DFT results

We ran DFT-PBEsol on a magnesium-for-antimony substitution (Mg_Sb) (site 1 of 2) in a sheet of GeSb₂Te₄ (1 in 8) (remark: doubtful) and found that its workfunction is 4.7 eV.

We ran DFT-PBEsol on a (112̄0)-oriented surface of rhombohedral Bi (9.1 Å film) and found that its workfunction is 4.0 eV. Measurements on Bi (R-3m) find a work function of 4.23 eV (photoelectric).

We ran DFT (LDA) on a (101̄0)-oriented surface of Ge₃C (P6₃mc) (9.3 Å film) and found that its workfunction is 4.9 eV.

We ran DFT (LDA) on the (010) surface of AlBNAs (Cm) (3.9 Å film) and found that its workfunction is 4.5 eV.